Relaxed structures from a DFT study of interstitial Cu at the Ga core of the perfect 60° dislocation in GaAs (F-43m)

They can include metastable forms and reference structures, such as a clean host or a free molecule. Learned potentials proposed many of the starting structures, and made any amorphous part.

The defect in the dipole's cell (As288CuGa288, charge +1), relaxed in r2SCAN:
577
Lattice="18.9511 -19.7375 -0.8986 22.6495 19.7375 0.508 0 0 16.0337" pbc="T T T"
As 24.808 -0.42 -0.236
As 22.99 -3.706 0.001
Ga 18.33 -2.878 -0.004
Ga 25.28 -2.853 -0.011
Ga 23.159 -6.167 0.124
As 16.097 -3.755 0.085
As 20.65 -16.86 0.212
Ga 23.029 -16.031 0.208
As 23.187 -13.563 0.237
As 25.593 -10.284 0.231
Ga 20.924 -9.455 0.222
As 20.861 -6.994 0.159
As 27.911 -6.975 0.173
Ga 16.265 -6.194 0.223
As 30.368 -3.367 0.152
Ga 16.135 -16.029 0.271
As 16.279 -13.577 0.329
Ga 25.551 -12.782 0.252
Ga 18.583 -12.74 0.267
As 18.622 -10.285 0.267
Ga 27.959 -9.549 0.292
Ga 30.405 -6.063 0.256
Ga 14.07 -9.478 0.388
As 14.01 -7.057 0.391
Ga 11.644 -3.019 0.418
As 11.138 -0.644 0.386
As 11.786 -10.286 0.514
Ga 33.034 -2.708 0.523
Ga 9.474 -6.37 0.623
As 7.162 -7.05 0.728
As 9.47 -3.988 0.747
As 40.435 -0.435 0.667
As 33.528 -0.284 0.741
Ga 35.945 0.464 0.698
As 36.471 2.882 0.841
Cu 28.442 -4.703 0.877
Ga 5.172 -2.859 0.878
Ga 32.142 3.978 1.01
Ga 34.448 7.048 0.963
As 5.71 -0.442 1.076
Ga 8.134 0.325 1.069
Ga 1.206 0.442 1.05
As 8.823 2.739 1.14
As 29.903 3.123 1.144
As 32.134 6.365 1.062
Ga 27.563 7.077 1.243
Ga 29.815 10.281 1.166
Ga 11.356 3.439 1.265
As 11.316 5.994 1.25
Ga 13.652 6.912 1.327
As 13.664 9.438 1.274
As 27.523 9.496 1.26
Ga 16.009 10.266 1.35
Ga 25.334 13.588 1.343
Ga 25.44 3.748 1.414
As 18.404 6.153 1.408
As 25.313 6.191 1.355
Ga 20.71 6.983 1.404
As 20.67 9.444 1.378
Ga 22.975 10.282 1.354
As 23.029 12.738 1.383
As 16.074 12.757 1.355
Ga 18.437 13.559 1.399
As 25.505 16.039 1.422
As 14.444 -0.546 1.543
As 16.249 2.834 1.461
As 23.207 2.865 1.504
Ga 18.55 3.687 1.491
As 18.633 16.023 1.462
Ga 21.009 16.867 1.469
As 21.356 -0.437 1.748
Ga 16.67 0.386 1.666
Ga 23.607 0.428 1.73
As 28.266 -0.313 1.775
As 19.513 -3.716 2.024
Ga 21.782 -2.874 1.981
As 26.559 -3.632 2.056
Ga 14.93 -2.93 2.072
Ga 30.281 0.924 2.064
Ga 19.544 -16.023 2.225
Ga 22.039 -12.74 2.243
As 22.086 -10.274 2.23
Ga 24.414 -9.467 2.23
As 17.417 -7.014 2.228
As 24.344 -6.989 2.154
Ga 19.692 -6.17 2.159
Ga 26.655 -6.179 2.215
Ga 29.016 -2.644 2.178
As 17.207 -16.88 2.262
As 19.71 -13.565 2.264
Ga 15.185 -12.726 2.348
As 29.133 -10.337 2.32
Ga 17.483 -9.459 2.277
As 31.502 -6.902 2.326
As 15.2 -10.293 2.377
Ga 12.869 -6.264 2.413
As 12.748 -3.852 2.401
Ga 10.64 -9.519 2.541
Ga 33.882 -6.131 2.461
As 34.052 -3.646 2.544
As 10.613 -7.122 2.6
Ga 36.489 -2.856 2.582
As 36.984 -0.425 2.693
Ga 39.368 0.426 2.682
Ga 6.075 -6.208 2.756
Ga 8.461 -3.097 2.793
Ga 32.581 0.742 2.792
As 6.159 -3.778 2.857
Ga 35.47 3.797 2.866
As 35.543 6.217 2.946
As 2.275 -0.416 3.049
As 33.176 3.096 2.982
As 9.048 -0.73 3.096
Ga 4.653 0.433 3.078
As 5.208 2.861 3.109
Ga 7.654 3.611 3.139
Ga 30.998 7.12 3.091
As 30.965 9.519 3.148
Ga 28.759 3.911 3.168
As 7.759 6.106 3.164
As 28.719 6.316 3.231
Ga 10.141 6.864 3.24
As 12.666 2.701 3.308
Ga 12.504 10.298 3.264
Ga 26.395 10.306 3.281
As 26.426 12.741 3.33
Ga 13.145 0.23 3.425
As 26.595 2.922 3.426
Ga 14.985 3.632 3.423
As 14.878 6.12 3.355
As 21.881 6.162 3.414
Ga 17.206 6.964 3.399
Ga 24.16 7.01 3.364
As 17.182 9.443 3.364
As 24.113 9.457 3.35
Ga 19.512 10.264 3.383
As 19.576 12.729 3.402
Ga 21.906 13.565 3.397
Ga 24.439 16.889 3.443
As 19.762 2.86 3.52
Ga 22.034 3.707 3.493
As 22.103 16.023 3.464
As 17.894 -0.445 3.719
Ga 20.151 0.414 3.712
Ga 27.036 0.512 3.742
As 24.821 -0.427 3.78
As 23.008 -3.709 4.016
Ga 18.329 -2.878 4.006
As 16.096 -3.755 4.094
Ga 25.303 -2.855 4.087
As 20.651 -16.86 4.221
Ga 23.03 -16.029 4.217
As 23.19 -13.561 4.246
As 25.603 -10.279 4.242
Ga 20.924 -9.454 4.233
As 20.864 -6.993 4.172
As 27.953 -6.924 4.216
Ga 16.264 -6.194 4.232
Ga 23.165 -6.172 4.157
As 30.356 -3.416 4.216
Ga 16.131 -16.031 4.28
As 16.278 -13.579 4.338
Ga 25.553 -12.774 4.262
Ga 18.582 -12.741 4.276
As 18.622 -10.285 4.276
Ga 27.946 -9.449 4.29
Ga 30.295 -5.984 4.275
Ga 14.07 -9.478 4.396
As 14.01 -7.057 4.4
Ga 11.643 -3.019 4.427
As 11.137 -0.644 4.394
As 11.786 -10.286 4.522
Ga 32.901 -2.716 4.522
Ga 9.474 -6.37 4.631
As 7.162 -7.05 4.736
As 40.435 -0.435 4.678
Ga 35.929 0.456 4.708
As 9.47 -3.988 4.755
As 33.513 -0.302 4.751
As 36.467 2.876 4.85
Ga 5.172 -2.859 4.887
Ga 32.141 3.976 5.02
Ga 34.447 7.047 4.972
As 5.71 -0.442 5.085
Ga 8.134 0.326 5.078
Ga 1.207 0.442 5.06
As 8.823 2.739 5.149
As 32.134 6.363 5.071
As 29.905 3.113 5.151
Ga 29.815 10.282 5.175
Ga 11.356 3.439 5.275
As 11.317 5.993 5.265
Ga 13.652 6.914 5.338
Ga 27.562 7.078 5.253
As 13.663 9.438 5.292
As 27.523 9.496 5.269
Ga 25.441 3.75 5.424
As 18.404 6.153 5.417
As 25.313 6.192 5.364
Ga 20.709 6.984 5.413
As 20.67 9.444 5.387
Ga 16.008 10.267 5.362
Ga 22.974 10.282 5.362
As 23.029 12.738 5.392
As 16.074 12.756 5.373
Ga 18.436 13.557 5.411
Ga 25.334 13.588 5.352
As 25.505 16.039 5.432
As 16.249 2.834 5.47
As 23.208 2.864 5.512
Ga 18.55 3.687 5.499
As 18.638 16.021 5.48
Ga 21.012 16.866 5.481
As 14.443 -0.545 5.551
Ga 16.67 0.386 5.675
Ga 23.61 0.426 5.743
As 21.358 -0.439 5.756
As 28.275 -0.347 5.788
As 19.514 -3.717 6.031
Ga 21.785 -2.878 5.993
As 26.614 -3.658 6.086
Ga 14.929 -2.93 6.08
Ga 28.954 -2.752 6.144
Ga 30.273 0.913 6.081
Ga 19.543 -16.022 6.233
As 22.091 -10.269 6.238
Ga 24.419 -9.456 6.236
As 17.416 -7.014 6.236
As 24.384 -6.978 6.168
Ga 19.691 -6.171 6.169
Ga 26.708 -6.141 6.199
As 17.206 -16.88 6.27
As 19.712 -13.564 6.273
Ga 22.041 -12.736 6.251
As 29.118 -10.32 6.307
Ga 17.483 -9.459 6.286
As 31.473 -6.88 6.31
Ga 15.184 -12.727 6.357
As 15.199 -10.294 6.385
Ga 12.869 -6.264 6.422
As 12.748 -3.852 6.41
Ga 10.64 -9.519 6.55
Ga 33.855 -6.118 6.464
As 34.023 -3.633 6.525
As 10.613 -7.122 6.608
Ga 36.463 -2.856 6.585
As 36.978 -0.427 6.7
Ga 39.362 0.425 6.69
Ga 6.075 -6.208 6.765
Ga 8.461 -3.097 6.802
Ga 32.575 0.739 6.8
As 6.159 -3.778 6.866
Ga 35.467 3.795 6.874
As 33.175 3.092 6.992
As 35.542 6.215 6.955
As 9.048 -0.73 7.104
As 2.275 -0.416 7.058
Ga 4.653 0.434 7.087
As 5.208 2.862 7.118
Ga 7.654 3.615 7.147
Ga 30.998 7.119 7.099
Ga 28.761 3.908 7.173
As 7.76 6.109 7.172
As 28.72 6.313 7.238
Ga 10.138 6.883 7.244
As 30.965 9.519 7.157
As 12.667 2.701 7.317
Ga 12.485 10.32 7.267
Ga 26.395 10.306 7.29
As 26.427 12.741 7.339
Ga 13.144 0.23 7.434
As 26.596 2.92 7.432
Ga 14.985 3.633 7.432
As 14.878 6.12 7.365
As 21.881 6.162 7.421
Ga 17.206 6.965 7.408
Ga 24.159 7.011 7.372
As 17.181 9.443 7.375
As 24.113 9.458 7.359
Ga 19.511 10.264 7.392
As 19.576 12.729 7.413
Ga 21.906 13.565 7.407
As 19.762 2.86 7.528
Ga 22.034 3.707 7.5
As 22.104 16.022 7.475
Ga 24.439 16.889 7.452
As 17.894 -0.445 7.726
Ga 20.151 0.414 7.719
Ga 27.036 0.506 7.736
As 24.818 -0.428 7.788
As 23.009 -3.707 8.025
Ga 18.33 -2.879 8.013
Ga 25.309 -2.862 8.035
As 16.096 -3.755 8.101
As 20.65 -16.86 8.229
Ga 23.029 -16.027 8.225
As 25.606 -10.276 8.248
Ga 20.925 -9.453 8.24
As 20.869 -6.992 8.178
As 27.957 -6.921 8.221
Ga 16.263 -6.194 8.24
Ga 23.172 -6.17 8.155
As 30.339 -3.429 8.209
Ga 16.129 -16.032 8.288
As 16.278 -13.579 8.346
As 23.191 -13.56 8.254
Ga 25.553 -12.769 8.269
Ga 18.582 -12.74 8.284
As 18.623 -10.285 8.284
Ga 27.95 -9.443 8.29
Ga 30.296 -5.986 8.285
Ga 14.069 -9.479 8.405
As 14.009 -7.058 8.408
Ga 11.643 -3.019 8.435
As 11.137 -0.644 8.402
As 11.786 -10.287 8.531
Ga 32.883 -2.729 8.519
Ga 9.474 -6.37 8.64
As 7.162 -7.05 8.745
As 40.432 -0.435 8.685
Ga 35.921 0.452 8.715
As 9.47 -3.988 8.764
As 33.508 -0.311 8.758
Ga 5.173 -2.858 8.896
As 36.465 2.873 8.858
Ga 32.14 3.975 9.027
Ga 34.447 7.046 8.98
As 5.711 -0.442 9.093
Ga 8.136 0.327 9.086
Ga 1.204 0.442 9.068
As 32.133 6.362 9.08
As 8.824 2.741 9.157
As 29.904 3.112 9.159
Ga 29.815 10.281 9.184
Ga 11.355 3.445 9.282
As 11.315 6 9.268
Ga 13.649 6.922 9.343
Ga 27.563 7.076 9.26
As 13.656 9.448 9.292
As 27.523 9.495 9.277
Ga 25.44 3.75 9.429
As 18.404 6.153 9.425
As 25.313 6.192 9.372
Ga 20.71 6.983 9.421
As 20.67 9.444 9.395
Ga 16.001 10.273 9.367
Ga 22.975 10.282 9.371
As 23.03 12.737 9.401
As 16.063 12.763 9.373
Ga 18.426 13.559 9.417
Ga 25.335 13.588 9.36
As 25.507 16.039 9.44
As 16.25 2.834 9.478
As 23.207 2.865 9.519
Ga 18.55 3.687 9.507
As 18.626 16.023 9.481
Ga 21.003 16.867 9.487
As 14.443 -0.546 9.559
Ga 16.67 0.386 9.683
Ga 23.609 0.428 9.746
As 21.357 -0.438 9.763
As 28.271 -0.35 9.788
As 19.512 -3.716 10.038
Ga 21.784 -2.877 9.996
As 26.599 -3.653 10.076
Ga 14.928 -2.93 10.087
Ga 28.941 -2.76 10.132
Ga 30.269 0.908 10.084
Ga 19.542 -16.022 10.241
As 22.091 -10.269 10.246
Ga 24.418 -9.454 10.238
As 17.416 -7.014 10.243
As 24.382 -6.977 10.172
Ga 19.69 -6.17 10.172
Ga 26.705 -6.133 10.192
As 17.205 -16.881 10.278
As 19.712 -13.564 10.281
Ga 22.041 -12.736 10.258
As 29.117 -10.32 10.312
Ga 17.483 -9.46 10.293
As 31.474 -6.883 10.319
Ga 15.184 -12.727 10.364
As 15.199 -10.294 10.393
Ga 12.868 -6.264 10.43
As 12.747 -3.852 10.418
Ga 33.854 -6.117 10.472
As 34.017 -3.633 10.529
Ga 10.64 -9.52 10.558
As 10.612 -7.122 10.617
Ga 36.458 -2.857 10.59
As 36.976 -0.428 10.707
Ga 39.361 0.425 10.697
Ga 6.075 -6.208 10.773
Ga 8.461 -3.097 10.81
Ga 32.572 0.737 10.803
As 6.16 -3.778 10.874
Ga 35.466 3.794 10.881
As 33.174 3.09 10.999
As 35.542 6.215 10.963
As 9.049 -0.729 11.113
As 2.275 -0.416 11.065
Ga 4.653 0.434 11.095
As 5.208 2.862 11.125
Ga 30.998 7.119 11.107
Ga 7.655 3.616 11.155
Ga 28.761 3.907 11.18
As 7.76 6.11 11.179
As 28.72 6.312 11.246
As 30.965 9.518 11.165
As 12.666 2.702 11.324
Ga 10.138 6.885 11.251
Ga 12.484 10.319 11.274
Ga 26.395 10.306 11.297
As 26.427 12.741 11.347
Ga 13.144 0.231 11.442
As 26.595 2.922 11.438
Ga 14.985 3.634 11.438
As 14.878 6.122 11.369
As 21.881 6.163 11.43
Ga 17.205 6.966 11.414
Ga 24.16 7.01 11.38
As 17.18 9.445 11.378
As 24.113 9.458 11.367
Ga 19.51 10.264 11.399
As 19.574 12.73 11.416
Ga 21.905 13.565 11.413
As 19.761 2.861 11.536
Ga 22.033 3.709 11.507
As 22.103 16.022 11.479
Ga 24.438 16.889 11.459
As 17.893 -0.445 11.734
Ga 20.149 0.415 11.725
Ga 27.032 0.509 11.73
As 24.815 -0.426 11.793
As 23.003 -3.706 12.03
Ga 18.327 -2.879 12.019
Ga 25.303 -2.862 12.025
As 16.095 -3.755 12.109
As 20.65 -16.86 12.237
Ga 23.03 -16.028 12.233
Ga 20.925 -9.454 12.246
As 20.863 -6.993 12.184
As 27.951 -6.92 12.22
Ga 16.263 -6.195 12.247
Ga 23.163 -6.169 12.152
As 30.332 -3.425 12.208
Ga 16.129 -16.032 12.296
As 23.191 -13.56 12.262
Ga 25.553 -12.772 12.276
Ga 18.582 -12.741 12.292
As 18.623 -10.286 12.293
As 25.604 -10.278 12.253
Ga 27.945 -9.442 12.291
Ga 30.284 -5.976 12.276
As 16.278 -13.579 12.354
Ga 14.069 -9.479 12.413
As 14.009 -7.058 12.416
Ga 11.644 -3.019 12.443
As 11.138 -0.644 12.411
As 11.785 -10.287 12.539
Ga 32.877 -2.723 12.519
Ga 9.474 -6.37 12.648
As 40.434 -0.435 12.691
Ga 35.924 0.453 12.722
As 7.162 -7.05 12.753
As 9.471 -3.988 12.772
As 33.508 -0.31 12.763
Ga 5.172 -2.859 12.904
As 36.465 2.873 12.865
Ga 32.141 3.974 13.035
Ga 34.447 7.046 12.988
As 5.71 -0.442 13.101
Ga 8.134 0.326 13.095
Ga 1.206 0.443 13.075
As 32.133 6.361 13.088
As 8.823 2.74 13.164
As 29.904 3.112 13.167
Ga 29.815 10.282 13.192
Ga 11.355 3.441 13.29
As 11.316 5.996 13.273
Ga 27.563 7.077 13.268
As 13.66 9.441 13.295
As 27.523 9.496 13.285
Ga 25.44 3.75 13.436
As 18.404 6.153 13.432
As 25.313 6.192 13.38
Ga 13.651 6.917 13.35
Ga 20.709 6.984 13.429
As 20.67 9.445 13.403
Ga 16.005 10.27 13.374
Ga 22.974 10.282 13.379
As 23.029 12.738 13.408
As 16.07 12.76 13.376
Ga 18.433 13.558 13.423
Ga 25.334 13.588 13.368
As 25.506 16.039 13.447
As 16.249 2.835 13.486
As 23.206 2.868 13.527
Ga 18.55 3.688 13.515
As 18.632 16.022 13.483
Ga 21.008 16.867 13.493
As 14.444 -0.546 13.568
Ga 16.67 0.386 13.691
Ga 23.605 0.432 13.747
As 21.354 -0.436 13.77
As 28.267 -0.342 13.787
As 19.508 -3.717 14.045
Ga 21.776 -2.876 13.999
As 26.587 -3.652 14.081
Ga 14.93 -2.93 14.096
Ga 28.928 -2.747 14.122
Ga 30.27 0.909 14.093
Ga 19.544 -16.022 14.249
Ga 24.417 -9.458 14.241
As 24.365 -6.98 14.174
Ga 19.689 -6.17 14.179
Ga 26.68 -6.136 14.175
As 17.207 -16.879 14.286
As 19.712 -13.564 14.289
Ga 22.04 -12.737 14.266
As 22.09 -10.271 14.254
As 29.122 -10.326 14.31
Ga 17.482 -9.46 14.301
As 17.415 -7.014 14.252
As 31.495 -6.898 14.289
Ga 15.184 -12.727 14.372
As 15.199 -10.294 14.402
Ga 12.869 -6.264 14.439
As 12.748 -3.852 14.427
Ga 33.875 -6.123 14.479
As 34.033 -3.636 14.519
Ga 10.64 -9.519 14.566
As 10.613 -7.122 14.625
Ga 36.478 -2.855 14.595
As 36.982 -0.426 14.714
Ga 39.367 0.426 14.705
Ga 6.075 -6.208 14.782
Ga 8.461 -3.097 14.819
Ga 32.575 0.736 14.807
As 6.159 -3.778 14.882
Ga 35.467 3.795 14.889
As 33.174 3.09 15.008
As 35.542 6.215 14.971
As 9.048 -0.729 15.121
As 2.275 -0.416 15.073
Ga 4.653 0.433 15.103
As 5.208 2.861 15.133
Ga 30.998 7.119 15.115
Ga 7.654 3.612 15.163
Ga 28.761 3.909 15.187
As 7.76 6.107 15.186
As 30.965 9.519 15.173
As 12.666 2.701 15.332
As 28.719 6.314 15.255
Ga 10.139 6.873 15.257
Ga 12.495 10.3 15.283
Ga 26.395 10.306 15.306
As 26.595 2.923 15.448
Ga 14.985 3.632 15.447
As 14.878 6.12 15.378
As 21.881 6.162 15.439
Ga 17.206 6.964 15.423
Ga 24.16 7.01 15.389
As 17.182 9.443 15.386
As 24.113 9.457 15.375
Ga 19.512 10.264 15.407
As 19.576 12.729 15.425
As 26.426 12.741 15.355
Ga 21.906 13.565 15.422
Ga 13.145 0.23 15.45
As 19.762 2.861 15.545
Ga 22.034 3.708 15.517
As 22.103 16.023 15.488
Ga 24.439 16.889 15.467
As 17.894 -0.445 15.743
Ga 20.15 0.415 15.734
Ga 27.024 0.508 15.726
